WC predicts that a Ti_Sc center (site 2 of 3) in Sc₃InAl₂N₆ (#6) (site fraction 1/6) (remark: doubtful: it includes the strain energy of another functional's geometry) has a substitution energy of 1.08 eV.
MACE-MPA-0 (machine-learned potential) predicts that a V_O⁰ center (site 1 of 4) in Ga₂Ti₂O₇ (#14) (44-atom cell, μi = μi(pure element)) has a defect formation energy of 4.62 eV.
r²SCAN+D3(BJ) gives the (110) face of monoclinic HfO₂ (#14) (film thickness 10.8 Å) an electron affinity of 1.70 eV. When HfO2 (phase not stated) is measured, the electron affinity is 2.5 eV.
PBEsol gives a Co_Cr center (4-fold site) in CuCr₅Se₈ (#119) (site fraction 1/10) a density of states within about 0.4 eV of the Fermi level of 0.434 states/eV per atom, a spin polarisation near the Fermi level of 28.53 %, a net spin moment of the cell of 27.66 μB and a largest spin moment on one atom of 3.232 μB.